Computed values

At the r2SCAN-D4/SMD//B3LYP-D4 level, the aqueous reaction H2O + SiF(OH)(SiH3)2 → SiF(OH)2(SiH3) + SiH4 (undissociated molecules at 1 mol/L in pure water, no explicit solvent) (remark: checked against only a few measurements) shows a G(products) − G(reactants) at 25 °C of -123.7 kJ mol⁻¹.

According to PBE0-D3(BJ)/SMD//B3LYP-D4, the process Si(NH2)(NHSiH3)3 + H2O → SiH3(NH2) + Si(OH)(NH2)(NHSiH3)2 in the aqueous phase (pure water as a continuum only, non-dissociated solutes at 1 mol/L) (remark: checked against only a few measurements) has a G(products) − G(reactants) at 25 °C of -34.1 kJ mol⁻¹.

At the r2SCAN-D4/SMD//B3LYP-D4 level, HCl + Ta(O)(OH)2(OTa(O)(OH)2) → Ta(O)Cl(OH)2 + Ta(O)(OH)3 (in water) (pure water as a continuum only, non-dissociated solutes at 1 mol/L) (remark: checked against only a few measurements) shows a G(products) − G(reactants) at 25 °C of -13.2 kJ mol⁻¹.

According to ωB97M-V/SMD//B3LYP-D4, the aqueous reaction HF + Sn(OH)3(OSi(OH)3) → Si(OH)4 + SnF(OH)3 (undissociated molecules at 1 mol/L in pure water, no explicit solvent) (remark: checked against only a few measurements; the continuum hydrates HF too weakly) has a G(products) − G(reactants) at 25 °C of -30.5 kJ mol⁻¹ and an electronic energy difference ΔE_el (products minus reactants) of -14.9 kJ mol⁻¹.

According to ωB97M-V/C-PCM//B3LYP-D4, the solution-phase reaction Si(CH3)(NH2)2(NHSiH3) + H3PO4 → Si(CH3)(NH2)2(OP(O)(OH)2) + SiH3(NH2) (solvent: water) (pure water as a continuum only, non-dissociated solutes at 1 mol/L) (remark: checked against only a few measurements) has a G(products) − G(reactants) at 25 °C of -67.0 kJ mol⁻¹.

At the PBE0-D3(BJ)/SMD//B3LYP-D4 level, the process H2O + In(OH)2(NH2)(H2O) → NH3 + In(OH)3(H2O) in the aqueous phase (pure water as a continuum only, non-dissociated solutes at 1 mol/L) (remark: checked against only a few measurements) shows a G(products) − G(reactants) at 25 °C of 36.9 kJ mol⁻¹.

According to DLPNO-CCSD(T)/CBS//B3LYP-D4 plus ωB97M-V/SMD solvation, the aqueous reaction SiF(CH3)2(OSiH3) + H3PO4 → SiF(CH3)2(OP(O)(OH)2) + SiH3(OH) (undissociated molecules at 1 mol/L in pure water, no explicit solvent) (remark: checked against only a few measurements) has a G(products) − G(reactants) at 25 °C of 8.3 kJ mol⁻¹.

According to ωB97M-V/SMD//B3LYP-D4, the H3PO4 + Si(OH)3(OSiH3) reaction leading to H2O + Si(OH)2(OSiH3)(OP(O)(OH)2) in an aqueous medium (pure water as a continuum only, non-dissociated solutes at 1 mol/L) (remark: checked against only a few measurements) has a G(products) − G(reactants) at 25 °C of 7.8 kJ mol⁻¹ and an electronic energy difference ΔE_el (products minus reactants) of -14.7 kJ mol⁻¹.

According to PBE0-D3(BJ)/SMD//B3LYP-D4, the process H2O + SiHF(OH)2 → SiF(OH)3 + H2 in the aqueous phase (pure water as a continuum only, non-dissociated solutes at 1 mol/L) (remark: checked against only a few measurements) has a G(products) − G(reactants) at 25 °C of -80.4 kJ mol⁻¹.

At the LC-ωPBE-D3(BJ)/SMD//B3LYP-D4 level, the aqueous reaction B(OH)2(NHBH2) + HF → BH2(NH2) + BF(OH)2 (undissociated molecules at 1 mol/L in pure water, no explicit solvent) (remark: ωB97M-V favors borates' fluorination far too much, to judge by measurements; the continuum hydrates HF too weakly) shows a G(products) − G(reactants) at 25 °C of -58.8 kJ mol⁻¹.

According to r2SCAN-D4/SMD//B3LYP-D4, the process H3PO4 + GeH2(SiH3)2 → P(O)(OH)2(OGeH2SiH3) + SiH4 in the aqueous phase (pure water as a continuum only, non-dissociated solutes at 1 mol/L) (remark: checked against only a few measurements) has a G(products) − G(reactants) at 25 °C of -8.5 kJ mol⁻¹.

According to r2SCAN-D4/SMD//B3LYP-D4, the process H2O + SiF(OH)(OSiH3)2 → SiH3(OH) + SiF(OH)2(OSiH3) in the aqueous phase (pure water as a continuum only, non-dissociated solutes at 1 mol/L) (remark: checked against only a few measurements) has a G(products) − G(reactants) at 25 °C of 3.2 kJ mol⁻¹.